First-principles data

Ta₃In₃Al₂ [P6̄2m, No. 189] by DFT (PBEsol) => lowest optical phonon frequency at Γ (imaginary shown as negative) 56.08 cm⁻¹
titanium tritelluride [P2₁/m, No. 11] by DFT (LDA) => lowest optical phonon frequency at Γ (imaginary shown as negative) 33.95 cm⁻¹
Cu6TaVTe8 [P-4m2] by DFT (r2SCAN) => electron effective mass m* 1.26 m_e
Cu₂TeI₃Br₃ [P1, No. 1] by r2SCAN+D3(BJ) => enthalpy of formation -0.4 eV atom⁻¹
K₂TiBr₄Cl₂ [I4/mmm, No. 139] by hybrid DFT (HSE06) => calculated Eg (direct) 2.557 eV
ordered AlP₀.₂₅Sb₀.₇₅ [P3m1, No. 156] by DFT (LDA) => atomic volume 26 Å^3/atom
Mg₂ZnCdPt₂O₈ [Imm2, No. 44] by DFT (PBEsol) => lowest optical phonon frequency at Γ (imaginary shown as negative) 107.5 cm⁻¹
PtAgCu₂ [P2/m, No. 10] by PET-OMat-S (machine-learned potential) => Voigt–Reuss–Hill shear modulus 47.31 GPa, VRH-averaged elastic modulus E 128.4 GPa, isotropic Poisson ratio (VRH) 0.357, speed of sound (longitudinal, polycrystalline) 4.141 km s⁻¹, polycrystalline transverse sound velocity 1.953 km s⁻¹, θD from elastic constants 269.0 K
niobium(IV) sulfide [P4₂/mnm, No. 136], pressurized to 2.5 GPa by OFR2 => atomic volume 20 Å^3/atom
ordered Cd₀.₇₅Zn₀.₂₅Se [P3m1, No. 156] by GW (G0W0 from HSE06) => calculated Eg (direct) 1.878 eV
Ga₅AlN₆ [C222, No. 21] by PET-OMat-S (machine-learned potential) => Voigt–Reuss–Hill shear modulus 109.7 GPa, VRH-averaged elastic modulus E 270.9 GPa, isotropic Poisson ratio (VRH) 0.235, HV (empirical estimate) 16.56 GPa, speed of sound (longitudinal, polycrystalline) 7.587 km s⁻¹, polycrystalline transverse sound velocity 4.465 km s⁻¹
CdZn2STe2 [I-4m2], -3% uniaxial strain along [001] by DFT (r2SCAN) (remark: without LO-TO splitting) => ω_max(Γ) 253 cm⁻¹
rutile titanium(IV) oxide, under +1.8% shear between [110] and [001] by DFT (r2SCAN) => E(ε) − E(0) 1.346 meV/atom, stress in shear 2.305 GPa
Fr2Au6SeS3 [Cm] by DFT (PBEsol) => atomic volume 30 Å^3/atom
TaW₂N₃ [Cm, No. 8] by r2SCAN+D3(BJ) => enthalpy of formation -0.6 eV atom⁻¹
delta′-niobium(III) nitride, +1.5% uniaxial deformation along [11̄00] by HISS => calculated band gap Eg 0.0 eV; vs measured: unstrained NbN (δ, cubic, Fm-3m): band gap = 0 eV (a metal, no gap)
CsLiAg₂Te₂ [P3̄m1, No. 164] by r2SCAN+D3(BJ) => electron effective mass m* 0.16 m_e
Mg₃HgSe₂Te₂ [R3m, No. 160] by DFT (PBEsol) => electron effective mass m* 0.08 m_e
Au₂CuZn [P4/mmm, No. 123] by SOGGA => calculated band gap Eg 0.0 eV
CaAg₂Ge₂ [I4/mmm, No. 139], +2% uniaxial deformation along [110] by DFT (r2SCAN) => lowest optical phonon frequency at Γ (imaginary shown as negative) 57.07 cm⁻¹
Cu₄SSeTe₂ [P3m1, No. 156] by DFT (PBEsol) => enthalpy of formation -0.1 eV atom⁻¹
LaNiCuSi [P-6m2] by PET-OMat-S (machine-learned potential) (remark: without LO-TO splitting) => ω_max(Γ) 332 cm⁻¹
InGa5NPAs4 [Pmm2] by DFT (PBEsol) => calculated band gap Eg 0.0 eV
CuAg [P6/mmm, No. 191], fixed CuIn cell by hybrid DFT (HSE06) (remark: without LO-TO splitting) => ω_max(Γ) 182 cm⁻¹
pyrite-type SiN₂, ε_biax = -2.4% in the (001) plane by DFT (PBEsol) => atomic volume 7 Å^3/atom
ScHf₃C₂S₂ [P3m1, No. 156] by optB86b-vdW => electronic density of states near the Fermi level (within about 0.2 eV) 0.339 states/eV per atom
FeCo₂AlC [P4/mmm, No. 123], ε_biax = -1% in the (100) plane by DFT (r2SCAN) => lowest optical phonon frequency at Γ (imaginary shown as negative) 119.9 cm⁻¹
Hf₃Nb₅Ru₄ [I4/mmm, No. 139], -1% uniaxial deformation along [001] by DFT (PBEsol) => lowest optical phonon frequency at Γ (imaginary shown as negative) 78.17 cm⁻¹
silver indium ditelluride [I4̄2d, No. 122] by DFT (PBEsol) (remark: doubtful: the gap is so narrow that the bands may be crossed or inverted) => calculated Eg (direct) 0.079 eV; vs measured: smallest direct gap = 1.12 eV (300 K, absorption)
MoWSe₂Te₂ [P6̄m2, No. 187] by rVV10 (remark: doubtful) => mh* (harmonic average over directions) 0.997 m_e
NaCaBN₂ [I4̄m2, No. 119] by DFT (LDA) => atomic volume 17 Å^3/atom
ordered Mo₀.₅W₁.₅Ta [Cmm2, No. 35] by r2SCAN+SOC => atomic volume 16 Å^3/atom